BaSrTi2O6 (Fm-3m) by DFT-PBEsol -> lowest optical phonon at the zone centre (negative if imaginary) -131.5 cm⁻¹
trigonal CoNi5O6 (P-3m1), (0001) in-plane biaxial strain of +1.2% by SCAN -> net moment 0.08 μB per atom
Ga2AlSb3 (I-4m2) by PET-OMAD-S+D3(BJ) (machine-learned potential) -> elastic constant C44 36.57 GPa, Poisson's ratio (Hill average) 0.284, Vickers hardness (empirical estimate) 4.114 GPa, longitudinal speed of sound in a polycrystal 4.129 km/s, transverse speed of sound in a polycrystal 2.266 km/s, elastic Debye temperature 248.5 K
TaSiC2 (P-4m2) by MACE-MPA-0 (machine-learned potential) -> energy of formation 0.10 eV per atom
cubic spinel ZnIn2O4 by DFT-PBEsol -> volume 12.7 Å³ per atom
rhombohedral Zr3TiO8 (R-3m) by SevenNet-0 (machine-learned potential) -> energy of formation -3.19 eV per atom
Ag2Cu3NiSn2 (Pm) by DFT-PBE -> density of states within about 0.2 eV of the Fermi level 0.342 states/eV per atom
hexagonal NaLiS2 (P63/mmc) by PET-OMAD-S (machine-learned potential) -> bulk modulus 32 GPa
orthorhombic CdZnSnO4 (Imma), (010) in-plane biaxial strain of +1.6% by PET-MAD-S 1.6 (machine-learned potential) -> volume 13.0 Å³ per atom
GeSi2 (Cm) by DFT-PBE -> volume 21.4 Å³ per atom
rhombohedral Ta2NbWC4 (R3m) by revPBE -> calculated band gap 0.00 eV
orthorhombic Ge5Si (Imm2), (001) in-plane biaxial strain of -0.75% by GFN1-xTB (tight binding) (remark: without LO-TO splitting) -> top optical phonon 316 cm⁻¹